{"formula": "a-InGaZnO4 model prepared by cooling at 3 K/ps", "case": "O atom (bonded to 1 In, 1 Ga and 1 Zn; 3.14 Å from the defect) at an O vacancy holding one H (charge -1; as H on metal; the missing O was bonded to 2 Ga and 1 Zn; nearest metals Ga at 1.6 Å, Zn at 1.7 Å, Ga at 2.1 Å, Ga at 3.1 Å and Zn at 3.5 Å)", "xc": "HSE06 on r²SCAN geometries", "remark": "such values missed their lab check; a learned potential made the glass; it may ionize in a larger cell; metals trap two of the electrons, and in HSE06 such forms are almost never as stable as charge +1", "quadrupole coupling C_Q of ¹⁷O [MHz]": -3.46}